Crystal & Space group & Case & Method & Remark & Total spin magnetic moment of the cell [Bohr magnetons] & Highest spin magnetic moment among all atomic sites [Bohr magnetons] \\
\hline
hexagonal AlBNP & P6̄m2 & silicon replacing aluminum, Si doping level: 11.1% & LDA & doubtful & 0.000 & 0.000 \\
Hf3ZrSe5Te3 & Pm & I substituting for Se (site 2 of 5), 1 in 10 & GGA-PBE & doubtful & 0.000 & 0.000 \\